Computed values

Co₅MoTaW (#8) | LDA | DOS within ~0.2 eV of E_F 0.990 states/eV per atom
Cr₂IrRhZr₄ (#123), cell parameters taken from Nb₄Cr₂IrRh | PBEsol+SOC | DOS within ~0.2 eV of E_F 0.801 states/eV per atom | largest on-site spin moment 0.490 μ_B | largest orbital moment magnitude on any atom 0.003 μ_B
Al₂CCe₂Ru₂ (#12), -1.5% uniaxial strain parallel to [100] | r2SCAN+SOC | DOS within ~0.2 eV of E_F 1.354 states/eV per atom | largest on-site spin moment 0.674 μ_B | largest orbital moment magnitude on any atom 0.245 μ_B
Ta7W (Cmmm), -1% uniaxial strain along [100] | PBEsol | DOS within ~0.2 eV of E_F 1.153 states/eV per atom | strain energy 0.951 meV atom⁻¹ | σ (uniaxial, tension positive) -1.705 GPa
AuGeSb (#216) | LDA | DOS within ~0.2 eV of E_F 0.268 states/eV per atom | mean carrier speed at the Fermi energy 7.881 10⁵ m/s
Ag7Cu (P4/mmm) | r2SCAN | DOS within ~0.2 eV of E_F 0.265 states/eV per atom
C₅Si₃TaTi (#8), -1% uniaxial strain parallel to [001] | r2SCAN | DOS within ~0.2 eV of E_F 0.169 states/eV per atom | strain energy 1.377 meV atom⁻¹ | σ (uniaxial, tension positive) -3.643 GPa
MgHg2Te3 (P-3m1) | PBEsol+D3(BJ) | DOS within ~0.2 eV of E_F 0.536 states/eV per atom
AlNiRu₂ (#123) | rSCAN | DOS within ~0.2 eV of E_F 0.796 states/eV per atom | mean carrier speed at the Fermi energy 3.898 10⁵ m/s
FeRh₈ (#139) | r2SCAN-L | DOS within ~0.2 eV of E_F 1.272 states/eV per atom | spin polarization near E_F 20.14 % | largest on-site spin moment 2.755 μ_B
AgCuAu3Sn3 (P3m1), -3% biaxial strain in the (10-10) plane | vdW-DF2 | DOS within ~0.2 eV of E_F 0.384 states/eV per atom
Ca₆In₂O (#225), (110) biaxial strain, ε_∥ = +2%, ε_⊥ = 0 | r2SCAN | DOS within ~0.2 eV of E_F 1.001 states/eV per atom | strain energy 5.945 meV atom⁻¹ | direction-averaged in-plane stress σ_ip (positive for tension) 1.679 GPa
MoTa₅W₄ (#123) | r2SCAN+SOC | DOS within ~0.2 eV of E_F 0.701 states/eV per atom
In₃Sc₄Te (#65) | r2SCAN | DOS within ~0.2 eV of E_F 0.687 states/eV per atom
Mg2LiCd3Cu2 (C222) | MS-B86bl | DOS within ~0.2 eV of E_F 0.233 states/eV per atom
Co₇Fe (#225), +2% equibiaxial strain in (001) | PBEsol | DOS within ~0.2 eV of E_F 1.085 states/eV per atom | spin polarization near E_F -69.55 % | largest on-site spin moment 2.501 μ_B | MCA energy (positive for easy-axis anisotropy) 0.008 meV atom⁻¹ | MCA energy density (+ easy axis, − easy plane) 0.127 MJ/m³ | element-resolved orbital moment for the most magnetic element 0.053 μ_B